First-principles data

N-decorated regular Si-Si bond near the SiO₂/Si(001) interface, 0.2 Å into the amorphous SiO2 from interface 2 by TASK (remark: one site in one model; the defect moves or rebonds away from this site; the same calculation in HSE06 missed its lab check) => +1/0 CTL with respect to the VBM of Si 0.29 eV
P on Si's site near the interface of HfO2/SiO2 on Si(001), 2.1 Å into the Si from interface 1, the upper (001) face of Si against SiO2 by HISS (remark: one site in one model; includes a wider rearrangement of the stack; the same calculation in HSE06 missed its lab check) => +1/0 CTL with respect to the VBM of Si 0.76 eV